Simulation summary

According to MACE-MPA-0 (machine-learned potential), AgHg2BSe4 (space group I-4) (+0.8% biaxial strain in the (001) plane) has an E(ε) − E(0) of 0.401 meV/atom and a mean in-plane stress (negative in compression) of 0.316 GPa.
According to vdW-DF3-opt1, MgAg2SnS4 (space group I-42m) has a formation energy of -0.62 eV/atom.